| Crystal | Symmetry | System | Functional | Shortest H–W separation, defect charge +1 [Å] | Displacement of H from the lattice site in charge state +1 [Å] | Shortest H–W separation, defect charge 0 [Å] | Displacement of H from the lattice site in charge state 0 [Å] | Shortest H–W separation, defect charge -1 [Å] | Displacement of H from the lattice site in charge state -1 [Å] |
|---|---|---|---|---|---|---|---|---|---|
| 2H-WSe2 | P6_3/mmc | hydrogen at the selenium position | DD-RSH-CAM | 2.06 | 0.70 | 2.02 | 0.75 | 2.03 | 0.79 |